Al1 Ir2 Mg2 (Immm, No. 71), (100) surface plane, 7.8 Å thick film by r²SCAN -> average nearest-neighbour interatomic distance 2.519 Å, slab thickness d between the centres of the outermost atoms 5.874 Å, smallest interatomic separation 2.384 Å
Ba3SiO5 (I4/mcm), Fe substituting for Si, 1 in 4 by HSE06 (remark: doubtful: it includes the strain energy of another functional's geometry) -> substitution energy E_sub 6.32 eV
Co2 Ni7 (P-31m, No. 162), (11-20) surface plane, 6.4 Å thick film by EAM (force field) -> surface energy γ 2.07 J/m2
Hf1 In6 Zr5 (Immm, No. 71), (001) surface plane, 19.8 Å thick film by r2SCAN+SOC -> work function Φ 3.90 eV
Fe3 Ge1 (Pm-3m, No. 221), point defect Sn_Fe, Sn doping level: 16.7% by mBEEF -> near-Fermi-level density of states (DOS, window half-width ≈ 0.4 eV) 0.778 states/eV per atom, spin polarization near the Fermi level -49.72 %, total magnetization of the cell 9.976 μ_B, highest spin magnetic moment among all atomic sites 2.661 μ_B
V12CuGe3 (Pmmm), neutral V vacancy (site 3 of 5), 32-atom cell by r²SCAN -> maximum host-atom displacement 0.152 Å
O8 Si1 Ti3 (Pm, No. 6), neutral point defect V_O (site 3 of 8), 24-atom simulation cell, with respect to the elemental phases by MACE-MPA-0 (machine-learned potential) -> formation enthalpy 5.53 eV
Ge1 Ni1 O3 (R-3, No. 148), (0001) surface plane, 13.6 Å thick film by r²SCAN -> surface energy γ 1.00 J/m2